compound, case, theory, Si–Cl separation for the bond created by the reaction [Å], bond order (Mayer) of the Si–Cl bond formed on going from reactants to products
product complex for the gas-phase ligand-exchange reaction InCl3 + SiF4 → InCl2F + SiClF3, 2S+1 = 1, ωB97X-D3(BJ), 1.98, 1.33
reactant adduct in the vapor-phase ligand-exchange step ScH2Cl + SiH4 → ScH3 + SiH3Cl, 2S+1 = 1, ωB97X-D3(BJ), 4.51, 0.00